DFT results

Be/O co-substituted wurtzite GaN (4.17% of cation sites Be, 4.17% of anion sites O), unstressed, one Ga46Be2N46O2 SQS, +P to −P along the lowest unconstrained path located, 48 f.u. switched
functional: r²SCAN+rVV10
remark: not checked against measurements
switching barrier: 116.0 meV per formula unit

Hf0.5Zr0.5O2 (Pca2₁) doped with Ce at 6.25% of the cation sublattice, ε = +1% (biaxial), (111) film, Hf15Zr15Ce2O64 SQS supercell, uniform P reversal, oxygen moving across the cation planes via a Pbcm structure
functional: r²SCAN+rVV10
remark: not checked against measurements
switching barrier: 155.0 meV per formula unit
energy of the reversed state relative to the start, with the dopants left in place: -3.1 meV per formula unit
spontaneous polarization (half the charge switched along c): 70.1 μC/cm²
spontaneous polarization (normal to the film): 40.4 μC/cm²

polar orthorhombic (Pca21) ZrO2 with Sc on 6.25% of the cation sites and Ta on 6.25% of the cation sites, stress-free, one quasi-random Zr28Sc2Ta2O64 cell, uniform polarization reversal through the tetragonal structure
functional: DFT-PBEsol
remark: not checked against measurements
switching barrier: 45.2 meV per formula unit
energy of the reversed state relative to the start, with the dopants left in place: -0.7 meV per formula unit
spontaneous polarization (half the charge switched along c): 54.7 μC/cm²

wz-AlN with a cation-site Gd concentration of 16.7%, (0001)-oriented film at -2% epitaxial strain, biaxial, one Al40Gd8N48 special quasirandom structure, uniform switching through the hexagonal layered (h-BN-type) phase
functional: DFT (r2SCAN)
remark: not checked against measurements
switching barrier: 538.0 meV per formula unit
energy of the reversed state relative to the start, with the dopants left in place: 8.9 meV per formula unit

wz-ZnO with a cation-site Sr concentration of 4.17%, zero stress, single Zn46Sr2O48 SQS, homogeneous polarization switching via the nonpolar h-BN-like phase
functional: DFT-PBEsol
remark: not checked against measurements
switching barrier: 126.2 meV per formula unit
energy of the reversed state relative to the start, with the dopants left in place: 0.0 meV per formula unit
spontaneous polarization (half the charge switched along c): 83.4 μC/cm²

HfO2 (Pca2₁) doped with Si at 6.25% of the cation sublattice, stress-free cell, one SQS of composition Hf30Si2O64, uniform +P to -P reversal, polar ↔ spacer layers
functional: HSE06 on r²SCAN+rVV10 geometries
remark: not checked against measurements; may be too low, as this method's own top may lie elsewhere
switching barrier: 5.6 meV per formula unit

HfO2 (Pca2₁) doped with Ce at 6.25% of the cation sublattice, film orientation (001), +2% biaxial strain, single quasi-random Hf30Ce2O64 supercell, lowest unconstrained path located for switching 32 formula units
functional: DFT (r2SCAN)
remark: not checked against measurements; the path passes a structure below both polar states; its saddle is one of uniform reversal
switching barrier: 10.6 meV per formula unit

Pca2₁ ZrO2 with Ce on 12.5% of cation sites, the dopants filling neighbouring cation planes one after another along b, Zr28Ce4O64 simulation cell under stress-free conditions, homogeneous 180° switching with the roles of the ferroelectric and spacer layers reversed
functional: r²SCAN+rVV10
remark: not checked against measurements
switching barrier: 20.9 meV per formula unit
energy of the reversed state relative to the start, with the dopants left in place: 0.0 meV per formula unit
spontaneous polarization (half the charge switched along c): 46.1 μC/cm²